Calculated properties

At the HSE06 level, Cl on O's site next to a vacancy of O in monoclinic ZrO2 (P21/c) (charge -2, spin 1/2, on the O site with 4 Zr at a mean 2.21 Å and the O site with 3 Zr at a mean 2.09 Å, about C1 symmetry, nucleus: Zr with 6 O at 2.08 to 2.28 Å, 3.28 Å from the atom with the most spin) (remark: not checked against measurements) shows a ⁹¹Zr nuclear quadrupole coupling constant (NQCC) of 19.4 MHz and a η_Q of 0.70. According to r²SCAN on HSE06 geometries, the Vac_Hf defect in HfZrO4 (#7) (polar orthorhombic phase, Hf and Zr in alternate (001) planes, charge -1, spin 1/2, about C1 symmetry, nucleus: Zr with 7 O at 2.07 to 2.42 Å, 3.26 Å from the atom with the most spin) (remark: the state is in doubt) has a ⁹¹Zr nuclear quadrupole coupling constant (NQCC) of -55.1 MHz and a Voronoi atomic spin population ρ of -0.003 electrons.